Simulation summary

zinc-blende SiC, Vac_Si–O_C complex, 3C polytype, charge +1, spin 3/2, about C3v symmetry, nucleus: Si with 4 C at 1.84 to 1.89 Å, 1.84 Å from the atom with the most spin, mean of 6 alike by HSE06 (remark: a state with opposed spins is lower; not HSE06's ground state) => site spin magnetisation (Voronoi-cell integration) 0.011 electrons, net s-electron spin within the atom's projector augmented-wave sphere -0.004 electrons, atomic p spin population ρp (PAW sphere) -0.009 electrons, integrated d spin density inside the atomic PAW sphere 0.012 electrons
clean (0001) facet of Ru, inhibitor layer of phenylphosphonic acid (bound by PhPO3H2 → PC6H6O3* + ½ H2), slab cell with a surface area of 1.57 nm² by RPBE//r²SCAN+rVV10 (remark: r2SCAN+rVV10 missed its lab check on layers' densities and losses) => saturation coverage, until sites run out or further molecules gain over 2.0 eV less than the first 1.9 molecules per nm²
O interstitial defect in a low-density amorphous InGaZnO4 network (5.53 g cm⁻³), at a site where it rests at charge 0 as a peroxide ion, with O bonded to Zn at 1.98 Å, In at 2.17 Å, and O bonded to Ga at 1.99 Å, Zn at 2.05 Å, In at 2.57 Å by HSE06 (remark: a learned potential made the glass; not checked against measurements, and a related check on crystals missed; one site in one model) => trap level Et − Ev (2-/0) 1.79 eV
gaseous PFCl, name: chlorofluorophosphorus by binary-encounter-Bethe (BEB) theory on Hartree-Fock orbitals with an ωB97M-V threshold (remark: not checked against measurements) => total ionisation cross section σ_ion for 70 eV electrons 6.91 Å², total ionisation cross section σ_ion for 100 eV electrons 6.78 Å², total ionisation cross section σ_ion for 200 eV electrons 5.46 Å², total ionisation cross section σ_ion for 500 eV electrons 3.25 Å², total ionisation cross section σ_ion for 1000 eV electrons 1.98 Å²
surface-fluorinated α-Al2O3(0001), 15.3 F nm⁻², ligand transfer F* + AlCl(CH3)2 → Cl* + AlF(CH3)2, which hands Cl to a top Al atom (originally bonded to 3 O and 3 F), A = 1.37 nm² per surface cell by r²SCAN+rVV10 (remark: this method missed its lab check on barriers; a surface atom is also pulled from its site; the product has a lower form) => overall energy barrier, desorption included (largest energy rise from any state to any later state) 3.05 eV
polar orthorhombic Hf0.5Zr0.5O2 (space group Pca2_1) with 6.25% of the cations replaced by La and 6.25% by P, unstressed, one Hf14Zr14La2P2O64 special quasi-random structure, single-domain, long axis labelled 1, positive 3 along the polarization relative to the fluorite parent phase by r²SCAN+rVV10 (remark: not checked against measurements; the polar phase is strongly distorted; a more distorted form of the stress-free polar phase is lower; functionals disagree widely) => piezoelectric stress coefficient e33 -1.79 C/m2
HfO2 (Pca2₁) doped with Ce at 6.25% of the cation sublattice, (111) epitaxial film, +1% biaxial strain, alloy modeled by one Hf30Ce2O64 SQS by PBEsol (remark: not checked against measurements) => a lattice parameter 5.268 Å, lattice parameter b 5.070 Å, c-axis lattice parameter 5.089 Å
hexagonal La2O3 (P-3m1), Ge on La's site next to a vacancy of O, in its lowest form at each charge by HSE06 (remark: an unsure charge correction; not checked against measurements) => relaxation volume (charge state +3, electron reservoir at the VBM) 4.2 Å3, relaxation volume of the defect with charge +3, electron chemical potential at the CBM 6.7 Å3
amorphous Si3N4 film surface with NH2 and NH site densities of 4.3 and 4.3 nm⁻², respectively, reaction N-H* + Mo(cht)(CO)3 → N-Mo(CO)3(cht·H)* (Mo(cht)(CO)3 = tricarbonyl(cycloheptatriene)molybdenum), slab cell with a surface area of 1.16 nm² by ωB97M-V//r²SCAN+rVV10 (remark: not checked against measurements; its edge-sharing tetrahedra may be unusually reactive; one patch of a glass that a learned potential made; the slab has a lower form) => reaction energy to the adsorbed products, relative to the separated reactants 0.32 eV
non-crystalline In–Ga–Zn oxide with [In]:[Ga]:[Zn] = 1:1:2, In atom (with a share of the trapped electrons; neighbours O at 2.10, 2.10, 2.19 and 2.21 Å; nearest metal In at 2.78 Å; 2.6 Å from the defect) at an O vacancy holding one H (charge -1; as H on metal; the missing O was bonded to 3 In and 1 Zn; nearest metals Zn at 1.9 Å, In at 2.2 Å, In at 2.6 Å, In at 3.1 Å and Zn at 3.7 Å) by r2SCAN (remark: such values missed their lab check, which had only other elements; a learned potential made the glass; metals trap two of the electrons, and in HSE06 such forms are almost never as stable as charge +1; includes a lasting rearrangement of the glass) => ¹¹⁵In C_Q 210 MHz, quadrupolar asymmetry parameter ηQ 0.25
aqueous half-reaction [Mn(OH)(H2O)5]²⁺ + e⁻ ⇌ [Mn(OH)(H2O)5]⁺ by PBE0-D3(BJ)/SMD//B3LYP-D4 with 12 explicit outer waters (remark: the method's mean absolute error on like measurements is 0.19 V; a structure keeps a stray imaginary mode) => standard reduction potential E° versus the standard hydrogen electrode 0.99 V
O vacancy in the vicinity of the a-InGa3Zn2O8/a-Al2O3 interface, 2.0 Å into the amorphous Al2O3 from interface 1, total charge +2, reaction: H in the O vacancy + H on a nearby anion → the vacancy + H2 by r²SCAN + transition-state theory with a kT/h prefactor (remark: one path at one site in one model; not checked against measurements) => base-10 logarithm of the zero-point-corrected forward rate in s⁻¹ at 125 °C -5.9, base-10 logarithm of the zero-point-corrected forward rate in s⁻¹ at 400 °C 2.0, common logarithm of the zero-point-corrected back-reaction rate in s⁻¹ at 125 °C 6.3, common logarithm of the zero-point-corrected back-reaction rate in s⁻¹ at 400 °C 9.2
1T-HfS2 (P-3m1, no. 164), B_i by HSE06 (remark: the guest may have taken a host atom's site) => nearest-neighbour B–S distance, charge state +3 1.84 Å
clean (110) facet of Mo, reaction Mo(NtBu)2(NMe2)2 → Mo(NtBu)(NMe2)2* + NtBu* (Mo(NtBu)2(NMe2)2 = bis(tert-butylimido)bis(dimethylamido)molybdenum) at a full inhibitor layer of butylphosphonic acid (bound by BuPO3H2 → PC4H10O3* + ½ H2; 5.9 per nm²), less one molecule per cell,, supercell area 1.54 nm², p_gas = 10 Pa by transition-state theory on rev-vdW-DF2//r²SCAN+rVV10 (remark: not checked against measurements; a structure isn't fully relaxed; a surface atom is drawn up, over an unknown barrier; from a constrained structure, not a true saddle; its electronic state is in doubt; the reference layer relaxed to a lower form; with estimated vibrations) => log k (base 10, k in s⁻¹) for the surface reaction from the adsorbed state at 250 °C -62.2
an isolated pair of neutral Ba and Tl atoms, lowest electronic state found, positive if the Tl end is positive by scalar-relativistic r²SCAN => electric dipole moment at an internuclear distance of 1.5 Å -7.12 D, electric dipole moment at an internuclear distance of 1.6 Å -7.43 D, electric dipole moment at an internuclear distance of 1.8 Å -7.65 D, electric dipole moment at an internuclear distance of 2 Å -7.73 D, electric dipole moment at an internuclear distance of 2.2 Å -1.26 D, electric dipole moment at an internuclear distance of 2.4 Å -1.87 D
gas-phase dissociative ionization e⁻ + Mg(OEt)2 → Mg(OEt)⁺ + OEt + 2 e⁻ by B2GP-PLYP-D3(BJ)//ωB97X-D3(BJ) (remark: not checked against measurements; a structure keeps a stray imaginary mode) => thermochemical threshold at 0 K 11.33 eV
a free-standing (100) film of 8 cation layers cut from tetragonal (P42/nmc) HfO2, indexed on a 3.6 × 3.6 × 5.2 Å cell, bare by one-shot HSE06 on r²SCAN+rVV10 orbitals and geometries (remark: not checked against measurements; the film left that phase as it relaxed, and what it became depends on the search) => surface excess energy per unit area relative to the parent crystal, averaged over both sides 1.176 J m-2, relative energy ΔE referenced to monoclinic P21/c bulk 492.9 meV per cation
free-standing Hf0.5Zr0.5O2 slab (parent phase: polar orthorhombic Pca21, orientation: (010), cation layers: 6), polar axis: c, ordering: alternate Hf and Zr planes, adsorbate loading per face: 1 HCl per 27 Å² by one-shot HSE06 on r²SCAN+rVV10 orbitals and geometries (remark: not checked against measurements; sensitive to the arrangement of H; the k-mesh can miss a band edge) => EA (bulk band edge, mean of both faces) 3.22 eV
LiBi (P4/mmm), r2SCAN structure by r²SCAN + SOC => ρ₀λ product along a (constant mean free path approximation) 10.6 ×10⁻¹⁶ Ω m², (ρ₀λ)_c, constant mean free path 21.4 ×10⁻¹⁶ Ω m², ρλ (constant λ, from direction-averaged σ) 12.7 ×10⁻¹⁶ Ω m²
amorphous In-Ga-O with In:Ga = 3:1, Ga atom (neighbours O at 1.80, 1.83, 1.86 and 2.10 Å; nearest metal In at 2.92 Å; 3.09 Å from the defect) at an O vacancy (charge +2; the missing O was bonded to 2 In and 1 Ga; nearest metals In at 2.5 Å, In at 2.6 Å, Ga at 2.9 Å, Ga at 3.1 Å and In at 3.5 Å) by LAK on r²SCAN geometries (remark: such values missed their lab check; a learned potential made the glass) => C_Q (e²qQ/h) of ⁷¹Ga 30.7 MHz, quadrupolar asymmetry parameter ηQ 0.51
the gas-phase reaction Si(NMe2)3(OMe) → SiH(NMe2)3 + HCHO by transition-state theory on ωB97M-V//PBE0-D3(BJ) (remark: not checked against measurements) => log10 k∞ (s⁻¹) at 200 °C -22.4, log10 k∞ (s⁻¹) at 300 °C -16.2, log10 k∞ (s⁻¹) at 400 °C -11.9
amorphous Ga2O3, O atom (neighbours Ga at 1.87 Å (which has 4 O), Ga at 1.89 Å (5 O), Ga at 2.07 Å (6 O), Ga at 2.32 Å (5 O)), defect-free, quenched sample 4 by HSE06 ΔSCF on r²SCAN geometries (remark: not checked against measurements; a learned potential made the glass) => O 1s XPS binding energy shift vs. the mean over O atoms in the defect-free film -0.02 eV
Dy-doped monoclinic HfO2 (P21/c) with Dy on 6.25% of cation sites and charge-compensating vacancies on 1.56% of O sites, fully relaxed, single Hf30Dy2O63 SQS by r²SCAN+rVV10 => mean static relative permittivity at constant strain 17.0, smallest principal component of the clamped static dielectric tensor 14.4, middle principal static relative permittivity at fixed strain 17.6, largest principal low-frequency dielectric constant, clamped (fixed strain) 19.1
orthorhombic Hf0.5Zr0.5O2 between TiN(111) electrodes with 5.6 more O per nm², O atom (bonded to 1 Al at 2.14 Å, 2 Ti at 2.19 to 2.42 Å and 2 Hf at 2.20 to 2.32 Å; bonded to the added Al; 1.4 Å outside the electrode's outer plane that the polarization points towards) at Al on Ti's site (in the electrode's outer plane that the polarization points towards) in a stack by PBEsol ΔSCF on r²SCAN geometries (remark: atoms' shifts narrowly missed their lab check; one small model of the interface; the oxide has a head-to-head domain wall) => ΔEB(O 1s) relative to the same atom in the defect-free system 0.05 eV, O 1s core-level shift in the initial-state approximation, with respect to the same atom in the absence of the defect -0.06 eV, final-state (screening) contribution to the O 1s binding energy shift relative to the same atom in the defect-free structure 0.11 eV